Simulation summary

rev-vdW-DF2 predicts that the bimolecular surface step from Al(N(CH3)2)3* + TaI5* to Al(N(CH3)2)3I* + TaI4* on Al3Ta(110) terminated by Al atoms has a Ta-I distance in the transition state (breaking bond) of 3.04 Å, a Al-I distance in the transition state (forming bond) of 3.16 Å, a magnitude of the transition state's imaginary frequency (rigid slab) of 35 cm-1, a net Bader charge on the adsorbate in the transition state of -2.49 e and a zero-point correction to the forward barrier of 0.02 eV.